| formula | system | method | remark | O 1s core-level binding energy shift relative to the O average in the defect-free film [eV] |
|---|---|---|---|---|
| a-InGaZnO4 at a low density of 5.53 g/cm³ | O atom (of a hydroxyl; neighbours Ga at 1.93 Å (which has 4 O), In at 2.22 Å (5 O); H at 0.974 Å; 0.97 Å from the defect) at interstitial H (charge -1; as a hydroxyl; nearest metals In at 2.6 Å, Ga at 2.6 Å, Ga at 3.1 Å, In at 3.3 Å and Ga at 3.4 Å) | r2SCAN ΔSCF | a learned potential made the glass; metals trap two of the electrons, and in HSE06 such forms are almost never as stable as charge +1; without the cell's charged background, about 0.2 eV higher per unit of positive charge | 2.04 |